Q: What does r²SCAN+D3(BJ)-ATM+SOC give for a sodium substitutional on lithium (NaLi) in KLi2LuSb2 (space group P-3m1) (substituted fraction x = 1/18)?
A: The substitution energy is 0.45 eV.

Task: estimate the PET-OMAD-S (machine-learned potential) result for In substituting for Ga in YCoGa (space group P31m) (1 in 9).
Answer: substitution energy 0.48 eV

Q: What does PET-OMAD-S (machine-learned potential) give for W substituting for Mo in TiMoAlN (space group P63mc) (1 in 8)?
A: The substitution energy is 0.42 eV.

Task: estimate the vdW-DF2 result for a copper substitutional on aluminum (CuAl) in α-Al2O3 (substituted fraction x = 1/16) (remark: doubtful: it includes the strain energy of another functional's geometry).
Answer: substitution energy 7.48 eV